## V2RhPd2 [I4/mmm], (101) surface, 8.0 Å film
vdW-DF-cx results
E_vac − E_F: 4.1 eV

## tetragonal AuCu2 (110) [I4/mmm], 4.3 Å slab
DFT (PBEsol) results
E_vac − E_F: 5.1 eV

## tetragonal HfTi2Al2 (100) [P4/mbm], 3.7 Å slab
optB88-vdW results
E_vac − E_F: 4.3 eV

## YZr2Ga, (110)-oriented film, around 8 Å in thickness, indices relative to the ordered structure's axes
MS-PBEl results
E_vac − E_F: 3.0 eV

## hexagonal Hf6AgSb2 (10-10) [P-62m], 6.7 Å slab
hybrid DFT (HSE06) results
E_vac − E_F: 4.1 eV

## V2In [I4/mmm], (100) surface, 7.9 Å film
DFT (r2SCAN) results
E_vac − E_F: 3.6 eV

## cubic CaAuAgIn (110) [F-43m], 7.3 Å slab
hybrid DFT (HSE06) results
E_vac − E_F: 3.5 eV

## orthorhombic Mg2Sc3Ni2 (110) [Cmmm], 7.2 Å slab
DFT (PBEsol) results
E_vac − E_F: 3.7 eV

## rhombohedral CsCrTe2 (11-20) [R-3m], 6.2 Å slab
r2SCAN+rVV10 results
E_vac − E_F: 3.4 eV

## tetragonal Ti5RhCo4 (110) [P4/mmm], 8.3 Å slab
DFT (r2SCAN) results
remark: doubtful
E_vac − E_F: 4.1 eV

## RhPdAs [P4/nmm], (100) surface, 9.6 Å film
HISS results
E_vac − E_F: 4.9 eV

## tetragonal Ti4VGa3 (100) [I4/mcm], 10.0 Å slab
DFT (r2SCAN) results
remark: doubtful
E_vac − E_F: 4.0 eV

## orthorhombic Co2Pd6Ni (100) [Fmmm], 7.6 Å slab
hybrid DFT (HSE06) results
E_vac − E_F: 4.7 eV

## orthorhombic CuFe2S3 (010) [Pnma], 9.6 Å slab
DFT (PBEsol) results
remark: doubtful: this method may have relaxed the cell to another structure than the given one
E_vac − E_F: 5.2 eV

## tetragonal Sc3Ir2Sn (110) [P4/mmm], 8.8 Å slab
vdW-DF3-opt2 results
E_vac − E_F: 4.1 eV

## NbMo2SSe5, neutral vacancy on the selenium sublattice (V_{Se}) (site 1 of 5) in a sheet, supercell of 27 atoms
DFT (r2SCAN) results
remark: doubtful
E_vac − E_F: 5.5 eV